HSE gives Sr3GaSb3 [P21/c] (remark: doubtful: it includes the strain energy of another functional's geometry) a formation energy of -1.00 eV/atom.

r²SCAN predicts that a (010)-oriented surface of Nb3As2P [Imm2, #44] (10.2 Å thick) has a density of states within about 0.2 eV of the Fermi level of 0.526 states/eV per atom.

GGA-PBEsol predicts that ScHfRhCo [F-43m, #216] (remark: without LO-TO splitting) has a highest zone-center phonon of 246 cm-1.

HSEsol predicts that a (10-10)-oriented surface of RuCo3 [P-3m1, #164] (4.4 Å thick) (remark: doubtful: it includes the strain energy of another functional's geometry) has a surface energy of 2.26 J/m2.

AM05 gives ordered In0.5Ga0.5S0.25Te0.75 [R3m, #160] a density of states within about 0.4 eV of the Fermi level of 0.384 states/eV per atom.

r²SCAN gives ordered K0.5Na0.5TlCl4 [I-4, #82] an energy of mixing from KTlCl4 and NaTlCl4 in the I41/a structure of 5.484 meV/atom.

GGA-PBEsol predicts that a (110)-oriented surface of FePt2Zn [P4/mmm, #123] (7.8 Å thick) has a magnetic moment of 0.87 μB/atom.

r²SCAN gives neutral Va_Ga (site 1 of 3) in Ga3Al5N7As [Cm, #8] (periodic cell with 32 atoms) a mean outward shift of the defect site's first shell of neighbours of -0.163 Å and a largest shift of a host atom of 1.398 Å.

r²SCAN gives a neutral He interstitial in hcp Ba [P63/mmc] (36-atom cell, from the pure elements) a formation energy of 0.75 eV.

DFT-LDA gives O_N in LiMgBN2 [I-4m2, #119] (1 out of 18) a computed widest gap near the Fermi level of 2.310 eV and a computed gap between filled and empty levels of 0.000 eV.

DD-RSH-CAM gives Se_P (site 4 of 7) in Al6BP7 [R3m, #160] (1 out of 21) a computed widest gap near the Fermi level of 1.357 eV and a largest spin moment on one atom of 0.042 μB.

SevenNet-l3i5 (machine-learned potential) gives a (110)-oriented surface of MgZr3Ti2 [P4/mmm, #123] (4.3 Å thick) a surface energy of 1.08 J/m2.

In the lab, Mn3B4 (Immm) shows a formation enthalpy of -236.4 kJ/mol (orthorhombic, 298 K). N12 gives Mn3B4 [Immm, #71] (remark: doubtful: it includes the strain energy of another functional's geometry) a formation energy of -0.61 eV/atom.

GGA-PBEsol predicts that Au_Pd (site 1 of 2) in D022 NbPd3 [I4/mmm, #139] (1 out of 27) has a density of states within about 0.4 eV of the Fermi level of 0.503 states/eV per atom.

rev-vdW-DF2 predicts that I_Se in ordered YTe0.5Se0.5 [P6_3/mmc, #194] (1 out of 8) has a density of states within about 0.4 eV of the Fermi level of 0.420 states/eV per atom.

HSE gives Si_Ge in PbGeP2O8 [C2/c, #15] (1 out of 4) a computed widest gap near the Fermi level of 5.997 eV and a computed gap between filled and empty levels of 5.997 eV.

GGA-PBEsol gives BaSr2Zn4 [Immm] an elastic Debye temperature of 161.6 K.

As measured, VO2 (phase not stated) has an optical gap of 0.6 eV (semiconducting low-temperature phase, approximate, gradual absorption edge, optical absorption). PBEsol+DMFT gives rutile vanadium(IV) oxide a computed band gap of 0.00 eV.

HISS predicts that scandium dioxide [C2/m, #12] has a volume of 10.4 Å³/atom.

GGA-PBEsol predicts that Cu4Mg2TiSnS2Te6 [Cm, #8] has a volume of 26.1 Å³/atom.

optPBE-vdW gives a (100)-oriented surface of SrMgGe [Pnma, #62] (3.9 Å thick) (remark: doubtful: it includes the strain energy of another functional's geometry) a surface energy of 0.91 J/m2.

SCAN+rVV10 gives neutral Va_Pd in CaPtPdGa2 [I-4m2, #119] (periodic cell with 25 atoms) a density of states within about 0.4 eV of the Fermi level of 0.407 states/eV per atom.

HSE12s gives Al4GaSb3Se3 [Pmm2, #25] (remark: doubtful: it includes the strain energy of another functional's geometry) an energy of mixing from Al5Sb3Se3 and Ga5Sb3Se3 in the Pmm2 structure of -21.93 meV/atom.

DFT-LDA gives a sheet of YSI [Pmmn] (1 layer) an ionization potential of 6.68 eV.